DFT results

LC-ωPBE-D3(BJ)/SMD//B3LYP-D4 run on aqueous cleavage of the Si-O bond of SiH(SiH3)2-OH (a cluster model of silicon) by HF with H3O⁺, 3 further explicit waters, etchant at 1 mol/L, its parts already together, associative path (remark: this method missed its lab check; no saddle was found, so a constrained structure stands in for it) finished: Gibbs free energy of TS2 (Si–O bond cleavage) relative to the separated reactants at 25 °C = 33.2 kJ mol⁻¹
r2SCAN-D4/SMD//B3LYP-D4 run on the aqueous cleavage of the Si-N bond of Si(NH2)3-N(SiH3)2 (a cluster model of silicon nitride) by water, 3 further explicit waters, in pure water, associative path (remark: this method missed its lab check; in ωB97M-V/SMD it lies below a neighboring minimum, so is no barrier from that side) finished: Gibbs free energy change from the isolated reactants to the second transition state (hydrogen transfer) at 25 °C = 36.9 kJ mol⁻¹
PBE0-D3(BJ)/SMD//B3LYP-D4 run on the aqueous cleavage of the B-O bond of B(OH)2-OB(OH)2 (a cluster model of B2O3) by HF, 3 further explicit waters, etchant at 1 mol/L, associative path (remark: this method missed its lab check; in ωB97M-V/SMD it lies below a neighboring minimum, so is no barrier from that side) finished: Gibbs free energy change from the isolated reactants to the second transition state (hydrogen transfer) at 25 °C = 26.5 kJ mol⁻¹
LC-ωPBE-D3(BJ)/SMD//B3LYP-D4 run on reaction of HF with YF2(H2O)–OY(OH)2(H2O) (model compound for Y2O3) that cleaves the Y–O linkage in aqueous solution, 3 further explicit waters, etchant at 1 mol/L, a path on which the metal first binds the new group (remark: this method missed its lab check; in ωB97M-V/SMD it lies below a neighboring minimum, so is no barrier from that side; includes the metal's uptake of water; the metal may hold too few waters; forms with a further bridge, which can be much lower, were left out) finished: G_rel of the 2nd TS (2 H transfers, T = 25 °C, zero at isolated reactants) = -83.2 kJ mol⁻¹
LC-ωPBE-D3(BJ)/SMD//B3LYP-D4 run on reaction of HF with In(OH)2(H2O)–PH2 (model compound for InP) that cleaves the In–P linkage in aqueous solution, 3 further explicit waters, etchant at 1 mol/L, a path on which the metal first binds the new group (remark: this method missed its lab check; no saddle was found, so a constrained structure stands in for it; includes the metal's uptake of water; the metal may hold too few waters) finished: G_rel(TS2) at 25 °C (In–F bond making, isolated reactants = 0) = 25.5 kJ mol⁻¹
PBE0-D3(BJ)/SMD//B3LYP-D4 run on aqueous cleavage of the Ge-F bond of [GeF5-F]²⁻ by water, 3 further explicit waters, in pure water, dissociative path (remark: this method missed its lab check; in ωB97M-V/SMD it lies below a neighboring minimum, so is no barrier from that side; continuum solvation is poor at so high a charge) finished: G_rel(TS2) at 25 °C (Ge–O bond making, isolated reactants = 0) = 77.2 kJ mol⁻¹
LC-ωPBE-D3(BJ)/SMD//B3LYP-D4 run on HF2⁻-induced Si–Si bond breaking in water at a SiH2-Si edge position of the H-passivated Si10 cage mimicking Si(100), 3 further explicit waters, etchant at 1 mol/L, associative path (remark: this method missed its lab check; no saddle was found, so a constrained structure stands in for it) finished: free energy of the second transition state (Si–Si bond breaking) with respect to the isolated reactants at 25 °C = 122.1 kJ mol⁻¹
ωB97M-V/SMD//B3LYP-D4 run on the aqueous cleavage of the Si-O bond of SiF2-O in the ring SiF2O(SiH2O)4 (a cluster model of SiO2) by water, 3 further explicit waters, in pure water, associative path (remark: this method missed its lab check; in ωB97M-V/SMD it lies below a neighboring minimum, so is no barrier from that side) finished: Gibbs free energy change from the isolated reactants to the second transition state (hydrogen transfer) at 25 °C = 16.7 kJ mol⁻¹, relative Gibbs energy of the third transition state (hydrogen transfer, 25 °C, separated reactants = 0) = 37.7 kJ mol⁻¹, free energy of the Si–O bond-breaking transition state TS4 relative to the isolated reactants at 25 °C = 39.8 kJ mol⁻¹
LC-ωPBE-D3(BJ)/SMD//B3LYP-D4 run on aqueous cleavage of the Si-O bond of Si(OH)2-O in the ring Si(OH)2O(Si(OH)2O) (a cluster model of strained SiO2) by water, 3 further explicit waters, in pure water, associative path (remark: this method missed its lab check; in ωB97M-V/SMD it lies below a neighboring minimum, so is no barrier from that side) finished: Gibbs free energy change from the isolated reactants to the second transition state (hydrogen transfer) at 25 °C = 5.6 kJ mol⁻¹, Gibbs free energy change from the isolated reactants to the third transition state (coupled Si-O cleavage and H transfer) at 25 °C = 9.3 kJ mol⁻¹
ωB97M-V/C-PCM//B3LYP-D4 run on aqueous reaction in which the HO2⁻ anion oxidizes the germanium–silicon bond of the SiGe model cluster Ge(SiH3)(OH)2-SiH3, no further explicit waters, etchant at 1 mol/L, multistep oxidation (remark: this method missed its lab check; no saddle was found, so a constrained structure stands in for it; with so few waters the separated reactants lie too high, so the etchant seems too reactive) finished: Gibbs free energy of TS2 (Ge–Si bond cleavage) relative to the separated reactants at 25 °C = -56.5 kJ mol⁻¹
ωB97M-V/C-PCM//B3LYP-D4 run on B-O bond cleavage in B(OH)F-OSi(OH)3 (a borosilicate glass cluster model) by F⁻ in aqueous solution, 3 further explicit waters, etchant at 1 mol/L, associative path (remark: this method missed its lab check; no saddle was found, so a constrained structure stands in for it) finished: Gibbs free energy of TS2 (B–O bond cleavage) relative to the separated reactants at 25 °C = 62.7 kJ mol⁻¹
LC-ωPBE-D3(BJ)/SMD//B3LYP-D4 run on the aqueous cleavage of the Si-O bond of Si(OSiH3)2(OH)-OSiH3 (a cluster model of SiO2) by NH2OH (by its O), 3 further explicit waters, etchant at 1 mol/L, associative path (remark: this method missed its lab check; in ωB97M-V/SMD it lies below a neighboring minimum, so is no barrier from that side) finished: Gibbs free energy change from the isolated reactants to the second transition state (hydrogen transfer) at 25 °C = 86.9 kJ mol⁻¹, ΔG(separated reactants → Si-O cleavage TS3) at 25 °C = 88.0 kJ mol⁻¹
r2SCAN-D4/SMD//B3LYP-D4 run on breaking of the Si-N bond in a cluster model of SiCN, Si(CH3)(OH)2-NHSiH3, by HF with H3O⁺ participation in the aqueous phase, 3 further explicit waters, etchant at 1 mol/L, its parts already together, associative path (remark: this method missed its lab check; in ωB97M-V/SMD it lies below a neighboring minimum, so is no barrier from that side) finished: Gibbs free energy change from the isolated reactants to the second transition state (hydrogen transfer) at 25 °C = -6.3 kJ mol⁻¹, Gibbs free energy change from the isolated reactants to the third transition state (coupled Si-N cleavage and H transfer) at 25 °C = -8.6 kJ mol⁻¹
r2SCAN-D4/SMD//B3LYP-D4 run on aqueous cleavage of the Si-O bond of Si(SiH3)3-OH (a cluster model of silicon) by HF2⁻, 3 further explicit waters, etchant at 1 mol/L, associative path (remark: this method missed its lab check; in ωB97M-V/SMD it lies below a neighboring minimum, so is no barrier from that side) finished: ΔG_TS2 (Si-O breaking + H transfer, T = 25 °C, relative to the free reactants) = 36.8 kJ mol⁻¹
ωB97M-V/SMD//B3LYP-D4 run on Si–O bond cleavage at Si(OH)2-O in the Si(OH)2O(SiH2O)2 ring (a cluster model of strained SiO2) by HF in aqueous solution, 3 further explicit waters, etchant at 1 mol/L, associative path (remark: this method missed its lab check; in ωB97M-V/SMD it lies below a neighboring minimum, so is no barrier from that side) finished: ΔG_TS2 (Si-O breaking + H transfer, T = 25 °C, relative to the free reactants) = 45.8 kJ mol⁻¹
PBE0-D3(BJ)/SMD//B3LYP-D4 run on aqueous-phase Si–N bond rupture by HF at a corner SiF-NH linkage (silicon nitride modelled as a Si4(NH)6 cage with H on its other corners), 3 further explicit waters, etchant at 1 mol/L, associative path (remark: this method missed its lab check; in ωB97M-V/SMD it lies below a neighboring minimum, so is no barrier from that side) finished: Gibbs free energy of TS2 (Si–N bond cleavage) relative to the separated reactants at 25 °C = -45.3 kJ mol⁻¹
ωB97M-V/C-PCM//B3LYP-D4 run on cleavage of the B–O bond in the borosilicate glass model cluster BF2-OSi(OH)3 by aqueous H3PO4, 3 further explicit waters, etchant at 1 mol/L, associative path (remark: this method missed its lab check; in ωB97M-V/SMD it lies below a neighboring minimum, so is no barrier from that side) finished: G_rel of the 2nd TS (2 H transfers, T = 25 °C, zero at isolated reactants) = -14.6 kJ mol⁻¹
ωB97M-V/C-PCM//B3LYP-D4 run on aqueous oxidation of the Si-H bond of Si(SiH3)(NH2)(OH)-H (a cluster model of silicon with nitrogen) by HO2⁻, 3 further explicit waters, etchant at 1 mol/L, multistep oxidation (remark: this method missed its lab check; probably too high, as this functional overestimates saddles with a long O-O bond) finished: relative Gibbs energy of TS2 at 25 °C (forming H-O, breaking Si-H and O-O, transferring H, separated reactants = 0) = 43.3 kJ mol⁻¹
PBE0-D3(BJ)/SMD//B3LYP-D4 run on the aqueous cleavage of the Si-N bond of SiH(NH2)2-NHSiH3 (a cluster model of hydrogen-rich nitride or polysilazane) by acid hydrolysis with H3O⁺, 3 further explicit waters, etchant at 1 mol/L, associative path (remark: this method missed its lab check; in ωB97M-V/SMD it lies below a neighboring minimum, so is no barrier from that side) finished: Gibbs free energy change from the isolated reactants to the second transition state (hydrogen transfer) at 25 °C = -23.8 kJ mol⁻¹, free energy at 25 °C of the third activated complex (2 hydrogen transfers) with the separated reactants taken as zero = -19.1 kJ mol⁻¹
ωB97M-V/SMD//B3LYP-D4 run on Si-Si scission by F⁻(aq) (Si model cluster: SiH2(OH)-SiH(SiH3)2), 3 further explicit waters, etchant at 1 mol/L, associative path (remark: this method missed its lab check; in ωB97M-V/SMD it lies below a neighboring minimum, so is no barrier from that side) finished: free energy of the second transition state (Si–Si bond breaking) with respect to the isolated reactants at 25 °C = 27.6 kJ mol⁻¹
ωB97M-V/SMD//B3LYP-D4 run on NH2O⁻-mediated Si–O bond scission in the SiO2 model cluster SiF3-OSi(OH)3 in water, 3 further explicit waters, etchant at 1 mol/L, associative path (remark: this method missed its lab check; in ωB97M-V/SMD it lies below a neighboring minimum, so is no barrier from that side) finished: G_rel(TS2) at 25 °C (Si–O bond making, isolated reactants = 0) = -67.1 kJ mol⁻¹, relative Gibbs energy of the third transition state (hydrogen transfer, 25 °C, separated reactants = 0) = -68.1 kJ mol⁻¹
LC-ωPBE-D3(BJ)/SMD//B3LYP-D4 run on the aqueous cleavage of the Ge-Si bond of Ge(OH)2F-SiH3 (a cluster model of SiGe) by water, 3 further explicit waters, in pure water, associative path (remark: this method missed its lab check; in ωB97M-V/SMD it lies below a neighboring minimum, so is no barrier from that side) finished: Gibbs free energy of TS2 (Ge–Si bond cleavage) relative to the separated reactants at 25 °C = 187.4 kJ mol⁻¹
PBE0-D3(BJ)/SMD//B3LYP-D4 run on scission of the Si-N bond of Si(NHSiH3)2F-NHSiH3 (a Si3N4 model cluster) by NH2O⁻ in aqueous solution, 3 further explicit waters, etchant at 1 mol/L, associative path (remark: this method missed its lab check; in ωB97M-V/SMD it lies below a neighboring minimum, so is no barrier from that side) finished: Gibbs free energy change from the isolated reactants to the second transition state (hydrogen transfer) at 25 °C = 26.3 kJ mol⁻¹
ωB97M-V/SMD//B3LYP-D4 run on aqueous cleavage of the Si-O bond of SiF2-O in the ring SiF2O(SiH2O)2 (a cluster model of strained SiO2) by HF with H3O⁺, 3 further explicit waters, etchant at 1 mol/L, its parts already together, associative path (remark: this method missed its lab check; in ωB97M-V/SMD it lies below a neighboring minimum, so is no barrier from that side) finished: Gibbs free energy change from the isolated reactants to the second transition state (hydrogen transfer) at 25 °C = 37.6 kJ mol⁻¹, ΔG(separated reactants → Si-O cleavage TS3) at 25 °C = 32.3 kJ mol⁻¹
LC-ωPBE-D3(BJ)/SMD//B3LYP-D4 run on aqueous silicon nitride etch step in which water breaks the Si-N bond of the model cluster Si(NHSiH3)2F-NHSiH3 with the help of ethylene diamine, 3 further explicit waters, etchant at 1 mol/L, associative path (remark: this method missed its lab check; in ωB97M-V/SMD it lies below a neighboring minimum, so is no barrier from that side) finished: Gibbs free energy change from the isolated reactants to the second transition state (hydrogen transfer) at 25 °C = 25.6 kJ mol⁻¹
ωB97M-V/C-PCM//B3LYP-D4 run on Ge–O hydrolysis of SiGe oxide by liquid water (cluster model: Ge(OH)3-OSiH3), 3 further explicit waters, in pure water, associative path (remark: this method missed its lab check; in ωB97M-V/SMD it lies below a neighboring minimum, so is no barrier from that side) finished: G_rel of the 2nd TS (2 H transfers, T = 25 °C, zero at isolated reactants) = 51.7 kJ mol⁻¹, relative Gibbs energy of the third transition state (hydrogen transfer, 25 °C, separated reactants = 0) = 44.5 kJ mol⁻¹, free energy of the Ge–O bond-breaking transition state TS4 relative to the isolated reactants at 25 °C = 39.9 kJ mol⁻¹
ωB97M-V/C-PCM//B3LYP-D4 run on the aqueous cleavage of the Si-N bond of Si(NH2)(OH)2-N(SiH3)2 (a cluster model of silicon nitride) by water (helped by H3PO4), 3 further explicit waters, etchant at 1 mol/L, associative path (remark: this method missed its lab check; in ωB97M-V/SMD it lies below a neighboring minimum, so is no barrier from that side) finished: Gibbs free energy change from the isolated reactants to the second transition state (hydrogen transfer) at 25 °C = 5.9 kJ mol⁻¹
r2SCAN-D4/SMD//B3LYP-D4 run on the aqueous cleavage of the Ge-O bond of Ge(OH)3-OSiH3 (a cluster model of SiGe's oxide) by HF, 3 further explicit waters, etchant at 1 mol/L, associative path (remark: this method missed its lab check; in ωB97M-V/SMD it lies below a neighboring minimum, so is no barrier from that side) finished: Gibbs free energy change from the isolated reactants to the second transition state (hydrogen transfer) at 25 °C = 9.6 kJ mol⁻¹
PBE0-D3(BJ)/SMD//B3LYP-D4 run on Si nitride Si-N scission by H3PO4 (Si(NH2)F2-N(SiH3)2 cluster, aqueous phase), 3 further explicit waters, etchant at 1 mol/L, associative path (remark: this method missed its lab check; in ωB97M-V/SMD it lies below a neighboring minimum, so is no barrier from that side) finished: G_rel of the 2nd TS (2 H transfers, T = 25 °C, zero at isolated reactants) = 17.7 kJ mol⁻¹
PBE0-D3(BJ)/SMD//B3LYP-D4 run on H2PO4⁻-mediated Mo–O bond scission in the MoO3 model cluster MoO2(OH)-OMoO2OH in water, 3 further explicit waters, etchant at 1 mol/L, a path on which the metal first binds the new group (remark: this method missed its lab check; the vibrations don't confirm a saddle; includes the metal's uptake of water; the metal may hold too few waters; forms with a further bridge, which can be much lower, were left out) finished: Gibbs free energy of TS2 (Mo–O bond cleavage) relative to the separated reactants at 25 °C = -22.8 kJ mol⁻¹
r2SCAN-D4/SMD//B3LYP-D4 run on Si–N bond cleavage by H2O, aided by H2PO4⁻(aq), in the Si(OH)3-N(SiH3)2 cluster model of silicon nitride, 3 further explicit waters, etchant at 1 mol/L, associative path (remark: this method missed its lab check; in ωB97M-V/SMD it lies below a neighboring minimum, so is no barrier from that side) finished: ΔG_TS2 (Si-N breaking + H transfer, T = 25 °C, relative to the free reactants) = 53.9 kJ mol⁻¹
ωB97M-V/SMD//B3LYP-D4 run on scission of the Si-N bond of Si(NH2)(OH)2-NHSiH3 (a Si3N4 model cluster) by HF2⁻ in aqueous solution, 3 further explicit waters, etchant at 1 mol/L, associative path (remark: this method missed its lab check; in ωB97M-V/SMD it lies below a neighboring minimum, so is no barrier from that side) finished: Gibbs free energy change from the isolated reactants to the second transition state (hydrogen transfer) at 25 °C = 25.9 kJ mol⁻¹, relative Gibbs energy of the third transition state (hydrogen transfer, 25 °C, separated reactants = 0) = 24.6 kJ mol⁻¹